Simulation summary

LaTa<sub>2</sub>Ge<sub>2</sub> in I4/mmm, -1.5% isotropic strain within the (100) plane | DFT-PBEsol | calculated band gap: 0.00 eV
rubidium chloride (RbCl) in R3m | SOGGA | calculated band gap: 4.64 eV; vs experiment: RbCl (Fm-3m): band gap = 8.3 eV
osmium disulfide (OsS<sub>2</sub>) in Pnnm | PBE0 | calculated band gap: 1.51 eV; vs experiment: OsS2 (Pa-3): optical gap = 2.0 eV (300 K, direct)
TlH2N in P21/m, +1.5% biaxial strain in the (001) plane, other dimensions held | DFT-HSE06 (remark: doubtful: a control may not isolate what it is meant to, or may not be quite as described) | calculated band gap: 1.44 eV
Nb<sub>6</sub>C<sub>5</sub>N in P-31m, -1% isotropic strain within the (0001) plane | DFT-PBEsol | calculated band gap: 0.00 eV
ordered In<sub>0.5</sub>Ga<sub>0.5</sub>S<sub>0.5</sub>Se<sub>0.5</sub> in R3m, (0001) in-plane biaxial strain of +1.6%, no out-of-plane cell relaxation | DFT (LDA) | calculated band gap: 0.21 eV
C4H5BrN2O in P-1, at 3 GPa | r2SCAN+rVV10 | calculated band gap: 3.70 eV
Sc<sub>2</sub>CoGa in P4/mmm | DFT-r2SCAN | calculated band gap: 0.00 eV